DFT results

Crystal	Space group	System	Functional	Remark	Result
cubic ordered Mg₀.₇₅Cd₀.₂₅Te	P4̄3m	P_Te, chemically ordered alloy	r²SCAN+rVV10 with HSE06 band edges + a polaron self-interaction correction	a charge may not be stable; such peaks were too low in GaN; this method missed its lab check on levels	vertical emission energy for radiative electron capture by the 0 state 1.63 eV
gas-phase dissociative ionization e⁻ + Mg(iPr)2 → Mg(iPr) + iPr⁺ + 2 e⁻	-	-	r²SCAN-D4//ωB97X-D3(BJ)	not checked against measurements	thermodynamic threshold (T = 0 K) 9.15 eV
β-gallium sesquioxide	-	(Ca_Ga + Fe_Ga) complex, charge +1, spin 3/2, on the Ga site with 6 O at a mean 2.00 Å and the Ga site with 6 O at a mean 2.00 Å, about C1 symmetry, nucleus: O with 1 Fe at 1.91 Å, 2 Ga at 1.91 to 2.08 Å and 1 Ca at 2.35 Å, 1.91 Å from the atom with the most spin	HSE06 hybrid DFT	the ground state is unsure	isotropic ¹⁷O HFCC -4.27 MHz; anisotropic ¹⁷O hyperfine coupling constant b (A∥ = a + 2b) 4.39 MHz; ¹⁷O quadrupole coupling constant -6.48 MHz; quadrupole asymmetry parameter 0.80; Voronoi spin population of the atom 0.005 electrons; site-projected net spin of s character (PAW sphere) 0.001 electrons
OH-containing amorphous SiO₂ (OH/Si molar ratio 1/6, cell composition Si₃₆O₇₅H₆)	-	reaction Si-O + HBr → Si-Br + H-O of one molecule with one Si-O bond, one bond selected for low E_TS, r = 1.64 Å, CN(attacked Si) = 4 O, CN(leaving O) = 2 Si, θ(Si–O–Si) = 125°	r²SCAN+rVV10	this method missed its lab check on reaction energies; the glass is a bond-switching model	reaction free energy (25 °C, 1 bar of each gas) 0.86 eV; reaction free energy (400 °C, 1 bar of each gas) 1.43 eV; reaction free energy (900 °C, 1 bar of each gas) 2.15 eV